Formula, System, Functional, Remark, Transition-state interatomic distance of the H–Cl bond made in the reaction [angstrom], Transition-state interatomic distance of the O–H bond broken in the reaction [angstrom], Transition-state interatomic distance of the Sn–Cl bond broken in the reaction [angstrom], "νi(TS), lower bound [1/cm]"
amorphous SiO2 with 4.1×10¹⁴ OH/cm², "reaction O-H* + O-SnCl3* → (O)2SnCl2* + HCl (later ligand exchange; following O-H* + SnCl4 → O-SnCl3* + HCl; the grafted Sn is bonded to one O and one OH of the surface), lateral cell area of 1.45 nm²", r2SCAN+rVV10, one patch of a glass that a learned potential made, 1.66, 1.11, 3.02, 108